breakup of free CF$_{3}$CH$_{2}$CHF$_{2}$⁺ into the CHF$_{2}$⁺ fragment ion and its neutral partner CF$_{3}$CH$_{2}$, parent molecule: 1,1,1,3,3-pentafluoropropane | ωB97M-V//ωB97X-D3(BJ) (remark: not checked against measurements; the ion is at best metastable) | dissociation energy at 0 K 0.69 eV
HfF4(100), reaction Hf* + 4 F* + HCOOH(g) → Hf vacancy + HfF3(HCOO)(g) + HF(g) at a top Hf atom (originally bonded to 6 F), 1.52 nm² cell | RPBE//r²SCAN+rVV10 (remark: r2SCAN+rVV10 missed its lab check on which materials etch) | overall reaction energy per atom removed 1.21 eV
reaction SeOCl$_{2}$(g) + e⁻ → SeOCl⁺(g) + Cl(g) + 2e⁻ | PBE0-D3(BJ)//ωB97X-D3(BJ) (remark: not checked against measurements) | thermodynamic threshold energy at 0 K 11.85 eV
β-Ga2O3 (space group C2/m), Al on Ga's site next to interstitial O, in its lowest form at each charge | DD-r²SCAN (remark: the supercell may bias an open shell's anisotropy; not checked against measurements) | minimum principal component of the elastic dipole tensor, charge state +1, Fermi level at the valence band maximum (positive for expansion) 4.7 eV | middle eigenvalue of the elastic dipole tensor, charge state +1, E$_{F}$ at the valence band maximum (positive for lattice expansion) 6.9 eV | maximum principal elastic dipole, charge +1, E$_{F}$ − E$_{VBM}$ = 0 (positive for expansion) 11.6 eV